Simulation summary

formula	case	method	remark	result
CO adlayer/β-Mo2N(001) (Mo/N-terminated)	periodic surface cell of 1.08 square nanometres	rev-vdW-DF2	not checked against measurements	E_ads per adsorbate at 13.0 nm⁻² (average, negative = bound) -1.30 eV
amorphous SiO2 with one OH group to six Si (modelled as Si36O75H6)	reaction Si-OH + HCl → Si-Cl + H2O of one molecule with one Si-OH bond, lowest found in a search over such bonds	r²SCAN+rVV10	this method missed its lab check on reaction energies; the glass is a bond-switching model	overall reaction energy from the separated molecule and glass to the reacted glass and gaseous by-product (negative if exothermic) 0.14 eV
B2 RhBe	r2SCAN-relaxed structure	r²SCAN+SOC + Boltzmann transport with a constant mean free path	not checked against measurements	orbital contribution to the transverse MR ratio (3-axis avg., B·λ = 100 T·nm) 0.21 %; orbital contribution to the transverse MR ratio (3-axis avg., B·λ = 1000 T·nm) 11 %; three-axis-averaged longitudinal orbital magnetoresistance at Bλ = 100 T·nm 0.036 %; three-axis-averaged longitudinal orbital magnetoresistance at Bλ = 1000 T·nm 1.5 %
InGaZnO4 with an amorphous structure	In atom (neighbours O at 2.03, 2.08, 2.09, 2.25 and 2.49 Å; nearest metal Ga at 3.23 Å; 4.23 Å from the defect) at an O vacancy (charge +1; the missing O was bonded to 1 In, 2 Ga and 1 Zn; nearest metals Ga at 1.8 Å, Zn at 2.1 Å, In at 2.3 Å, Ga at 2.3 Å and Ga at 3.4 Å)	HSE06 on r²SCAN geometries	a learned potential made the glass; it may ionize in a larger cell; this form is never the stable one in HSE06	s-orbital spin population in the atom's PAW sphere 0.009 electrons; np↑ − np↓ within the atomic PAW sphere 0.004 electrons; d-projected spin population within the atomic PAW sphere 0.000 electrons
isolated neutral Ga–Pb atom pair	lowest-energy state found, separate α and β spatial orbitals	scalar-relativistic r²SCAN	-	⟨S^2⟩ at 0.35 Å separation 3.76; ⟨S^2⟩ at 0.4 Å separation 1.68; ⟨S^2⟩ at 0.45 Å separation 0.77; ⟨S^2⟩ at 0.5 Å separation 0.76; ⟨S^2⟩ at 0.6 Å separation 0.75; ⟨S^2⟩ at 0.7 Å separation 0.75
decomposition Ti(C2H5)F3* → Ti(C2H4)F3* + H* over Al-terminated γ-TiAl(110)	-	harmonic transition-state theory on r²SCAN+rVV10//rev-vdW-DF2	the same calculation in rev-vdW-DF2 missed its lab check on barriers; the barrier may be too low, as DFT didn't follow the whole path; the slab's lower magnetic state isn't used	200 °C forward rate constant, log10(k/s⁻¹) 5.7; 300 °C forward rate constant, log10(k/s⁻¹) 7.0; 400 °C forward rate constant, log10(k/s⁻¹) 7.9; log10 kb (s⁻¹ per site, unit coverages) at 300 °C 8.4
Ge(100)(2×1)-H, one H atop each dimer atom	etch step (*Ge)2(*GeH)GeH + N2O(g) → (*Ge)(*GeH)GeH-O-*Ge + N2(g) (N2O inserting O into the Ge-Ge back bond), in-plane supercell area: 1.28 nm2	HSE06-D3(BJ)//r²SCAN+rVV10	not checked against measurements	binding energy of the reactant on the surface before reaction (negative if bound) -0.20 eV
SrTiO3 (perovskite, 4 f.u.) with Ca-for-Ti substitution (×1) and O vacancy (×1)	most stable configuration found, fully relaxed cell, monoclinic Cm, pseudocubic a ≤ b ≤ c, monodomain, constant strain, T = 0 K	r²SCAN+rVV10 with PBEsol's Born charges and ε∞	this method missed its lab check; the perovskite cell is partly reconstructed; the cell is polar, so this may be a frozen ferroelectric's response; omits the quantum motion that keeps real SrTiO3 non-polar	isotropic average of the static dielectric tensor 37.0; static dielectric tensor component εaa 43.1; static relative permittivity along the b axis 52.3; εc(0) 15.7
t-Hf0.5Zr0.5O2:Sr (P42/nmc) with 6.25% Sr on the cation sublattice and 3.12% charge-compensating V_O on the O sublattice	εxx = εyy = -2% referred to the polar phase's (001) plane, this phase's own lowest-energy orientation, one SQS realization, Hf15Zr15Sr2O62	r²SCAN+rVV10	not checked against measurements; the tetragonal cell is distorted, and is tetragonal only on average	pseudocubic short-axis length 4.945 Å; length of the middle pseudocubic axis 5.169 Å; largest of the three pseudocubic cell lengths 5.216 Å
AlN (wurtzite), Ca content 8.33% and Ta content 4.17% of cation sites	0 GPa, Al42Ca4Ta2N48 quasirandom supercell, single configuration	DFT-r2SCAN	-	ε⊥^S (static, E ⊥ c) 8.55; ε33^S (static) 10.24
hydroxylated monoclinic ZrO2(-111) with 4.5 bridging OH nm⁻²	reaction O-H* + Ru(tmm)(CO)3 → O-Ru(CO)3(tmm·H)* (Ru(tmm)(CO)3 = tricarbonyl(trimethylenemethane)ruthenium) at a full inhibitor layer of (dimethylamino)trimethylsilane (bound by SiMe3(NMe2) + H* → SiC3H9* + C2H7N; 3.0 per nm²), less one molecule per cell,, A = 1.33 nm², P = 10 Pa	transition-state theory on HSE06-D3(BJ)//r²SCAN+rVV10	not checked against measurements; the product can fall back, so it assumes a further step that takes 1 s; with estimated vibrations	log10(r_net / s⁻¹) per site at 150 °C, competing reactions neglected -13.1; log10(r_net / s⁻¹) per site at 250 °C, competing reactions neglected -13.2; log10(r_net / s⁻¹) per site at 350 °C, competing reactions neglected -13.2
heavily B-doped Si3Ge (P-4m2) with 6.25% substitution on the Ge sublattice (7.5×10²⁰ cm⁻³)	neutral dopants arranged periodically in an ordered alloy, fixed undoped r2SCAN cell, without spin-orbit interaction	TASK on r²SCAN geometries	not checked against measurements	Fermi level penetration into the valence band (rigid bands of the pure host, same hole density) 0.318 eV; density of states at EF with the host bands unperturbed and EF shifted to give the same hole concentration 4e+21 per eV per cm³
clean Ru(0001) vs. β-Si3N4(0001) (6.0 OH/nm², 6.0 NH/nm²)	initial uptake of tricarbonyl(trimethylenemethane)ruthenium after the inhibitor acetylacetone (enol) (100 Pa; a full layer wherever it stays), precursor gas at 10 Pa	transition-state theory on rev-vdW-DF2//r²SCAN+rVV10 (no better than guessing on published processes)	this method missed its lab check on sticking probabilities; first steps on ideal surfaces, not a film's selectivity; the slab has a lower form; this approach missed its lab check on selectivity; uptake on Ru(0001) is rough; uptake on hydroxylated Si3N4 may be too low	decimal log of the ratio of uptake rates on Ru(0001) and on OH-terminated Si3N4 at 150 °C 3.7
O-covered Mo(110) (0.50 ML, threefold sites, 2×1)	Sn atom (bonded to 4 N, and to 2 O of the surface) of intact adsorbed Sn(NMe2)4, coverage 0.89 × 10¹⁴ cm⁻²	r²SCAN ΔSCF on r²SCAN+rVV10 geometries	its lab check passed, but had no case like this; its calibration, in a metal, may not carry over	EB(Sn 3d5/2) (EF = 0, calibrated to one experimental line) 486.20 eV
GaN (wurtzite), Mg content 33.3% and Nb content 16.7% of cation sites	0 GPa, Ga24Mg16Nb8N48 quasirandom supercell, single configuration	DFT-HSE06	not checked against measurements	ε⊥^S (static, E ⊥ c) 10.94; ε33^S (static) 13.11
gaseous CF3CH=CHF	name: (E)-1,3,3,3-tetrafluoropropene	ωB97M-V//ωB97X-D3(BJ)	not checked against measurements; the ion is at best metastable	anion vertical electron detachment energy (VEDE) 0.97 eV